Calculations on a C vacancy defect neighboring a B-on-C substitution in 4H-silicon carbide (space group P63mc) (4H polytype, charge 0, spin 1/2, on the quasi-cubic site of C and the quasi-cubic site of C, about C1 symmetry, nucleus: Si with 2 C at 1.87 Å and 1 B at 1.92 Å, 3.23 Å from the atom with the most spin) with DD-PBE0 on HSE06 geometries yield a spin density integrated over the atom's Voronoi cell of 0.111 electrons.